Computed values

5-layer stack of H-MoTe2 in AbA CaC BcB CaC AbA stacking, stacking listed bottom to top, anions in uppercase | rev-vdW-DF2 (remark: not checked against measurements) | average electrostatic potential at the atoms of layer 2 relative to those of layer 1 (layers numbered from the bottom) 65.6 mV | average electrostatic potential at the atoms of layer 3 relative to those of layer 2 (layers numbered from the bottom) 55.6 mV | average electrostatic potential at the atoms of layer 4 relative to those of layer 3 (layers numbered from the bottom) -55.6 mV | average electrostatic potential at the atoms of layer 5 relative to those of layer 4 (layers numbered from the bottom) -65.6 mV
AbbA-BccB-CaaC-AccA-stacked 4-layer GaSe, stacking listed bottom to top, anions in uppercase | rev-vdW-DF2 with spin-orbit coupling (remark: not checked against measurements) | average electrostatic potential at the atoms of layer 2 relative to those of layer 1 (layers numbered from the bottom) -12.0 mV | average electrostatic potential at the atoms of layer 3 relative to those of layer 2 (layers numbered from the bottom) -24.6 mV | average electrostatic potential at the atoms of layer 4 relative to those of layer 3 (layers numbered from the bottom) -11.2 mV
6L WS₂ stack with AbA BcB AbA CaC BcB CaC stacking, stacking listed bottom to top, anions in uppercase | LDA (remark: not checked against measurements) | average electrostatic potential at the atoms of layer 2 relative to those of layer 1 (layers numbered from the bottom) -65.9 mV | average electrostatic potential at the atoms of layer 3 relative to those of layer 2 (layers numbered from the bottom) 77.5 mV | average electrostatic potential at the atoms of layer 4 relative to those of layer 3 (layers numbered from the bottom) 78.6 mV | average electrostatic potential at the atoms of layer 5 relative to those of layer 4 (layers numbered from the bottom) 78.2 mV | average electrostatic potential at the atoms of layer 6 relative to those of layer 5 (layers numbered from the bottom) -90.8 mV
6-layer stack of BN in Ab Bc Ca Ab Bc Ab stacking, stacking listed bottom to top, anions in uppercase | rev-vdW-DF2 with spin-orbit coupling (remark: not checked against measurements) | average electrostatic potential at the atoms of layer 2 relative to those of layer 1 (layers numbered from the bottom) 162.9 mV | average electrostatic potential at the atoms of layer 3 relative to those of layer 2 (layers numbered from the bottom) 143.2 mV | average electrostatic potential at the atoms of layer 4 relative to those of layer 3 (layers numbered from the bottom) 142.0 mV | average electrostatic potential at the atoms of layer 5 relative to those of layer 4 (layers numbered from the bottom) 134.0 mV | average electrostatic potential at the atoms of layer 6 relative to those of layer 5 (layers numbered from the bottom) -157.1 mV
6-layer MoS₂ stack with AbA CaC AbA BcB AbA BcB stacking, stacking listed bottom to top, anions in uppercase | rev-vdW-DF2 with spin-orbit coupling (remark: not checked against measurements) | average electrostatic potential at the atoms of layer 2 relative to those of layer 1 (layers numbered from the bottom) 70.4 mV | average electrostatic potential at the atoms of layer 3 relative to those of layer 2 (layers numbered from the bottom) -62.1 mV | average electrostatic potential at the atoms of layer 4 relative to those of layer 3 (layers numbered from the bottom) -61.6 mV | average electrostatic potential at the atoms of layer 5 relative to those of layer 4 (layers numbered from the bottom) 60.2 mV | average electrostatic potential at the atoms of layer 6 relative to those of layer 5 (layers numbered from the bottom) -70.3 mV
4-layer GaS stack in AbbA BccB CaaC BccB stacking order, stacking listed bottom to top, anions in uppercase | LDA (remark: not checked against measurements) | average electrostatic potential at the atoms of layer 2 relative to those of layer 1 (layers numbered from the bottom) -17.7 mV | average electrostatic potential at the atoms of layer 3 relative to those of layer 2 (layers numbered from the bottom) -24.0 mV | average electrostatic potential at the atoms of layer 4 relative to those of layer 3 (layers numbered from the bottom) 18.3 mV